{"formula": "Ca₃CCl", "sg": "Pm3̄m, #221", "xc": "r2SCAN", "V/N [Å³ per atom]": 26.1}
{"formula": "CdZrB₂O₆", "sg": "R32, #155", "xc": "r2SCAN+rVV10", "V/N [Å³ per atom]": 11.0}